Simulation summary

* AsS3(100) surface in I213, #199: r2SCAN+rVV10 (remark: perhaps lowered by a distortion) surface energy 0.3 J/m2
* 3R-copper(I) gallium oxide(01-12) surface: r2SCAN+U+rVV10 surface energy 1.1 J/m2
* Sc7As3S6(5-1-42) surface in P-31m, #162: r2SCAN surface energy 0.8 J/m2
* Rb2CdO2 in Pbcn, (010) surface: r2SCAN+rVV10 surface energy 0.6 J/m2
* GaHfO3 in P-31m, (10-13) surface: r2SCAN surface energy 1.0 J/m2
* GeNbVTe4(100) surface in P21, #4: r2SCAN+rVV10 surface energy 0.2 J/m2
* Ti2FeCo5 in P4/mmm, (113) surface: r2SCAN surface energy 2.5 J/m2
* GdIn7Se20 in P1, (20-1) surface: r2SCAN+rVV10 surface energy 0.2 J/m2
* half-Heusler MnNiSb in F-43m, (331) surface: r2SCAN surface energy 1.4 J/m2
* NaNd3SiS7(10-10) surface in P63, #173, same orientation, cut at a different position: r2SCAN surface energy 0.7 J/m2
* Y2ZrN3(10-13) surface in P-3m1, #164: r2SCAN surface energy 1.6 J/m2
* Hf3Nb2Si3(10-12) surface in P63/mcm, #193: r2SCAN surface energy 2.3 J/m2
* SmTc2Ge2(105) surface in I4/mmm, #139: r2SCAN surface energy 1.4 J/m2
* L10 PtZn in P4/mmm, (100) surface: PBEsol surface energy 1.9 J/m2
* MnGaAl2(101) surface in I4/mmm, #139: r2SCAN surface energy 1.2 J/m2
* Ta6In3C4(0001) surface in R3m, #160: r2SCAN surface energy 1.1 J/m2
* Cd8Sb2Te5 in C2/c, (110) surface: r2SCAN+rVV10 (remark: perhaps lowered by a distortion) surface energy 0.4 J/m2
* RbKSn2(110) surface in I41/acd, #142: r2SCAN+rVV10 surface energy 0.3 J/m2
* Sn5O6(100) surface in P21/c, #14: r2SCAN surface energy 0.1 J/m2
* ThAl3(20-21) surface in P63/mmc, #194: r2SCAN surface energy 1.3 J/m2
* MgHfAs2(01-11) surface in P3m1, #156: r2SCAN surface energy 0.7 J/m2
* Mg17Zn5Ga2Se24(310) surface in Pm, #6: r2SCAN surface energy 0.5 J/m2
* ZrIr2Zn(100) surface in P4/mmm, #123: r2SCAN surface energy 2.3 J/m2
* Y2BiO(111) surface in P4/nmm, #129: r2SCAN surface energy 0.9 J/m2
* Mn8Co13As8(100) surface in I-4m2, #119: r2SCAN surface energy 1.5 J/m2
* Li3Zn4AsS8(102) surface in P-4, #81: r2SCAN (remark: may be polar) surface energy 0.5 J/m2
* CdZn2Se3(22-1) surface in Cc, #9: r2SCAN+rVV10 surface energy 0.7 J/m2
* Mn2Pd9Br in P-4m2, (001) surface: r2SCAN surface energy 0.1 J/m2
* Na2Ba3Sr3Ca2B6N12(011) surface in P-1, #2: r2SCAN (remark: may be polar) surface energy 1.2 J/m2
* Li4CaSi2S2(01-11) surface in P-3m1, #164: r2SCAN surface energy 0.6 J/m2
* BaCaMgMoO6(11-20) surface in R3, #146: r2SCAN surface energy 1.1 J/m2
* MgV2O4(OH)4(100) surface in C2, #5: r2SCAN+rVV10 surface energy 0.3 J/m2